With SevenNet-0+D3(BJ) (machine-learned potential), we obtain for Sr2ZnPBi (space group P2_1/m) (remark: without LO-TO splitting) a top optical phonon of 360 cm⁻¹.

Calculations on BaCa2Au2 (space group I4/mmm) with PBEsol (remark: without LO-TO splitting) yield a top optical phonon of 227 cm⁻¹.

Calculations on HgSnS (space group P3m1) with PBEsol (remark: doubtful: it relaxed to a cell whose proportions differ from the given one's by over 8%; without LO-TO splitting) yield a top optical phonon of 171 cm⁻¹.

With PET-OMAD-S+D3(BJ) (machine-learned potential), we obtain for ZrS2I2 (space group P-1) (remark: without LO-TO splitting) a top optical phonon of 531 cm⁻¹.

With PET-MAD-S 1.6 (machine-learned potential), we obtain for CsSnFBr2 (space group P2_1/m) (remark: without LO-TO splitting) a top optical phonon of 436 cm⁻¹.

With PET-OMat-S (machine-learned potential), we obtain for Sc3CuZn3Si2 (space group P-62m) (remark: without LO-TO splitting) a top optical phonon of 326 cm⁻¹.

Calculations on LaSc2Ni (space group P4/mmm) with SevenNet-l3i5 (machine-learned potential) (remark: without LO-TO splitting) yield a top optical phonon of 194 cm⁻¹.

With PBEsol, we obtain for Sc3Pd2Al3Si (space group P-62m) (remark: without LO-TO splitting) a top optical phonon of 333 cm⁻¹.